compound, space group, system, method, remark, surface energy per unit area [J m-2]
ScTi2N3, Immm, "(010) surface, 8.6 Å film", LDA, doubtful: it includes the strain energy of another functional's geometry, 1.66
BiAuCa₂(110), Fm3̄m, d_slab = 7.9 Å, LAK, doubtful: it includes the strain energy of another functional's geometry, 0.47